DFT (r2SCAN) gives cubic RbClO$_{4}$ [#216] a maximum clamped-ion Pockels coefficient of 0.48 pm/V and a refractive index (RI) of 1.437. Measurements on RbClO4 (orthorhombic) find a refractive index of 1.4701 (at 589 nm, single value).
DFT (r2SCAN) predicts that tetragonal CuBi$_{2}$AgO$_{2}$Se$_{2}$ [#115] has a maximum clamped-ion Pockels coefficient of 0.45 pm/V.
DFT (r2SCAN) gives rhombohedral TiSbP$_{3}$O$_{12}$ [#161] a maximum clamped-ion Pockels coefficient of 1.23 pm/V.
r²SCAN and r²SCAN+rVV10 predicts that orthorhombic bismuth niobium oxide (Bi$_{5}$Nb$_{3}$O$_{15}$) [#30] has a maximum clamped-ion Pockels coefficient of 1.26 pm/V.
DFT (r2SCAN) gives tetragonal gallium titanium tantalum oxide (GaTiTaO$_{6}$) [#102] a maximum clamped-ion Pockels coefficient of 0.46 pm/V.
DFT (r2SCAN) gives monoclinic calcium titanium oxide (CaTi$_{2}$O$_{5}$) [#5] a maximum clamped-ion Pockels coefficient of 1.60 pm/V.
DFT (r2SCAN) gives rhombohedral SrNa$_{4}$Si$_{3}$O$_{9}$ [#155] a maximum clamped-ion Pockels coefficient of 0.05 pm/V.
DFT (r2SCAN) gives BiNbO4 [Cmc21] a maximum clamped-ion Pockels coefficient of 2.16 pm/V.
r²SCAN and r²SCAN+rVV10 predicts that tetragonal C$_{12}$H$_{8}$CdN$_{2}$O$_{4}$S [#113] has a maximum clamped-ion Pockels coefficient of 0.03 pm/V.
DFT (r2SCAN) predicts that SrSnTa2O7 [I-4m2] has a maximum clamped-ion Pockels coefficient of 0.50 pm/V.
r²SCAN and r²SCAN+rVV10 gives orthorhombic Bi$_{3}$SbS$_{6}$ [#36] a maximum clamped-ion Pockels coefficient of 2.09 pm/V.
DFT (r2SCAN) predicts that tetragonal SrGeO$_{4}$H$_{2}$ [#122] has a maximum clamped-ion Pockels coefficient of 0.31 pm/V.
DFT (r2SCAN) gives orthorhombic ordered GeSe$_{0.75}$S$_{0.25}$ [#31] a maximum clamped-ion Pockels coefficient of 8.50 pm/V.
DFT (r2SCAN) predicts that orthorhombic GaSr$_{2}$SbS$_{5}$ [#36] has a maximum clamped-ion Pockels coefficient of 1.14 pm/V.
DFT (r2SCAN) gives tetragonal strontium aluminum chromium oxide (Sr$_{4}$Al$_{6}$CrO$_{16}$) [#119] a maximum clamped-ion Pockels coefficient of 0.58 pm/V.
DFT (r2SCAN) gives trigonal Zn$_{3}$La$_{3}$SbSi$_{2}$O$_{14}$ [#150] a maximum clamped-ion Pockels coefficient of 0.68 pm/V.
DFT (r2SCAN) predicts that SrTa2V2O11 [Cm] has a maximum clamped-ion Pockels coefficient of 0.88 pm/V.
DFT (r2SCAN) predicts that rhombohedral ZnRbP$_{3}$O$_{9}$ [#155] has a maximum clamped-ion Pockels coefficient of 0.32 pm/V.
DFT (r2SCAN) gives Ag2AuPS4 [Fmm2] a maximum clamped-ion Pockels coefficient of 2.95 pm/V.
r²SCAN and r²SCAN+rVV10 predicts that orthorhombic InAgTeS [#24] has a maximum clamped-ion Pockels coefficient of 3.03 pm/V.
DFT (r2SCAN) gives monoclinic indium gallium hafnium fluoride (InGaHfF$_{6}$) [#5] a maximum clamped-ion Pockels coefficient of 0.47 pm/V.
DFT (r2SCAN) predicts that hexagonal LiNaCO$_{3}$ [#189] has a maximum clamped-ion Pockels coefficient of 0.35 pm/V.
DFT (r2SCAN) predicts that tetragonal lead titanium oxide (PbTiO$_{4}$) [#109] has a maximum clamped-ion Pockels coefficient of 0.30 pm/V.
DFT (r2SCAN) gives Mg2Ti3O8 [P63mc] a maximum clamped-ion Pockels coefficient of 0.51 pm/V.